Simulation summary

compound  space group  method  result
Hf$_{2}$Nb$_{2}$Zn  I4/mmm, No. 139  r²SCAN  unscreened free-electron (Drude) plasma energy 5.14 eV; smallest eigenvalue of the unscreened plasma frequency tensor 3.35 eV; lowest plasmon excitation energy 18.81 eV; Q$_{LSP}$ (−ε′/ε″) at 633 nm 0.01; α$_{s}$ (opaque sample) 40 %; T$_{lum}$ (film thickness 10 nm) 22 %
Mg$_{2}$ZnIn  P4/mmm, No. 123  r²SCAN  unscreened free-electron (Drude) plasma energy 9.09 eV; lowest plasmon excitation energy 11.61 eV; Q$_{LSP}$ (−ε′/ε″) at 633 nm 0.65; α$_{s}$ (opaque sample) 16 %; T$_{lum}$ (film thickness 10 nm) 12 %; hyperbolic window width 0.00 eV
HfPdPtCu  I$\bar{4}$m2, No. 119  r²SCAN  unscreened free-electron (Drude) plasma energy 4.79 eV; smallest eigenvalue of the unscreened plasma frequency tensor 4.17 eV; lowest plasmon excitation energy 10.92 eV; interband absorption onset energy 0.34 eV; α$_{s}$ (opaque sample) 47 %; T$_{lum}$ (film thickness 10 nm) 21 %
CaPt$_{8}$P$_{2}$  C2/m, No. 12  r²SCAN  unscreened free-electron (Drude) plasma energy 3.96 eV; smallest eigenvalue of the unscreened plasma frequency tensor 3.15 eV; Q$_{LSP}$ (−ε′/ε″) at 633 nm 0.21; α$_{s}$ (opaque sample) 39 %; T$_{lum}$ (film thickness 10 nm) 24 %; hyperbolic window width 0.00 eV
CaRh4Ga2Si  R-3m  r²SCAN  unscreened free-electron (Drude) plasma energy 4.22 eV; smallest eigenvalue of the unscreened plasma frequency tensor 3.57 eV; lowest plasmon excitation energy 15.98 eV; α$_{s}$ (opaque sample) 45 %; T$_{lum}$ (film thickness 10 nm) 28 %; hyperbolic window width 0.00 eV
Sr$_{3}$Cu$_{2}$Ge$_{4}$  C2/m, No. 12  r²SCAN  unscreened free-electron (Drude) plasma energy 3.25 eV; smallest eigenvalue of the unscreened plasma frequency tensor 1.77 eV; lowest plasmon excitation energy 12.65 eV; α$_{s}$ (opaque sample) 57 %; T$_{lum}$ (film thickness 10 nm) 35 %; hyperbolic window width 0.00 eV
Sr$_{3}$Pd$_{8}$Pt  R$\bar{3}$m, No. 166  r²SCAN  unscreened free-electron (Drude) plasma energy 2.76 eV; smallest eigenvalue of the unscreened plasma frequency tensor 2.08 eV; lowest plasmon excitation energy 8.78 eV; Q$_{LSP}$ (−ε′/ε″) at 633 nm 0.25; α$_{s}$ (opaque sample) 41 %; T$_{lum}$ (film thickness 10 nm) 27 %
Sr$_{2}$AuAl$_{7}$  P4mm, No. 99  r²SCAN  unscreened free-electron (Drude) plasma energy 4.02 eV; smallest eigenvalue of the unscreened plasma frequency tensor 2.19 eV; lowest plasmon excitation energy 12.86 eV; Q$_{LSP}$ (−ε′/ε″) at 633 nm 0.03; α$_{s}$ (opaque sample) 40 %; T$_{lum}$ (film thickness 10 nm) 17 %